Computed values

Q: What does r2SCAN+rVV10 give for SF6 adsorbed on the clean Ru(0001) surface (coverage 0.99 per nm², intact) (remark: at best metastable, as a reacted form is lower in r2SCAN+rVV10)?
A: The minimum nonbonded F(ads)···Ru(surf) distance is 3.13 Å and the largest S-F bond length change upon adsorption is 0.008 Å.